First-principles data

r²SCAN run on amorphous Ni82P18 (remark: a learned potential made the glass) finished: harmonic vibrational heat capacity per unit mass at 100 K = 0.240 J/(g K), harmonic vibrational heat capacity per unit mass at 150 K = 0.327 J/(g K), harmonic vibrational heat capacity per unit mass at 200 K = 0.375 J/(g K), harmonic vibrational heat capacity per unit mass at 250 K = 0.403 J/(g K), harmonic vibrational heat capacity per unit mass at 300 K = 0.420 J/(g K), harmonic vibrational heat capacity per unit mass at 400 K = 0.438 J/(g K)
HSE06 run on amorphous Si36.36N18.18O45.45, Co_{Si} defect (remark: this method failed its lab check in oxides; a learned potential made the glass; HSE06 spreads holes too much in silica) finished: SD of the (0/-1) level above E_V over sites = 0.45 eV, SD of the (-1/-2) level above E_V over sites = 0.46 eV